Calculated properties

Formula	Functional	Remark	Shortest adatom–Cr bond length at the global-minimum site [angstrom]	Perpendicular height over the clean surface's highest atom, in the most favorable site [angstrom]	Bader partial charge at the energetically preferred site [e]	Adatom spin moment magnitude (Hirshfeld) at the preferred adsorption site [Bohr magnetons]
one Al adatom on Al(111) with substitutional Cr at x = 0.25 in the first atomic layer	DFT (PBEsol)	the added element's arrangement is assumed	2.42	1.89	0.23	0.16
single Co adatom on Cu(111) with 0.25 ML Cr substituted into the top layer	DFT (PBEsol)	the program warned about an electronic state; functionals disagree on its spin; the added element's arrangement is assumed	1.93	1.43	-0.07	0.37